(0 1 0) SrVN2 surface in P21/c, No. 14, 3.7 Å thick | SevenNet-l3i5 (machine-learned potential) | surface energy 0.7 J/m2
(1 0 0) ordered MoAs0.5P0.5 surface in Pmn21, No. 31, 6.5 Å thick | PBEsol | surface energy 2.1 J/m2
(1 0 0) barite-type BaSeO4 surface, 9.2 Å thick | PBE | surface energy 0.4 J/m2
(11-20) InAlNSb surface in P3m1, No. 156, 9.7 Å thick | PBE (remark: doubtful: it includes the strain energy of another functional's geometry) | surface energy 0.1 J/m2
(11-20) CoAg surface in R-3m, No. 166, 9.5 Å thick | r²SCAN (remark: doubtful: it includes the strain energy of another functional's geometry) | surface energy 1.2 J/m2
(1 0 0) PtNiSi2 surface in Pmn21, No. 31, 3.5 Å thick | PBEsol (remark: doubtful: it includes the strain energy of another functional's geometry) | surface energy 2.0 J/m2
(1 1 0) ordered W0.5Mo0.5Ge2 surface in Cmme, No. 67, 6.1 Å thick | PBEsol | surface energy 1.9 J/m2
LuIn3 in Pm-3m, (111) surface, 7.8 Å film | PET-OMAD-S (machine-learned potential) | surface energy 0.7 J/m2